Simulation summary

Si dangling bond (backed by two N and one O) with Sb in place of the Si near the interface of SiO2 on Si3N4, distance from interface 2 into the amorphous Si₃N₄: 0.7 Å; DFT (r2SCAN) (remark: one site in one model; the same calculation in HSE06 missed its lab check); transition level above valence band of amorphous Si3N4 (0/-1) 2.33 eV